Computed values

## triclinic Ca2AsP3N8 (space group P1, triclinic)
LDA results
remark: doubtful: it includes the strain energy of another functional's geometry
energy of mixing from CaP2N4 and CaAs2N4 in the Cc structure: 8.631 meV/atom

## monoclinic CaAsPN4 (space group Cc, monoclinic)
optB88-vdW results
remark: doubtful: it includes the strain energy of another functional's geometry
energy of mixing from CaP2N4 and CaAs2N4 in the Cc structure: 13.85 meV/atom